Calculated properties

Within r²SCAN, LuScNi2Al4 (space group Amm2) (periodic 1/1 multilayer) is found to have a mean distance from Lu to its 13 nearest neighbours of 3.030 Å.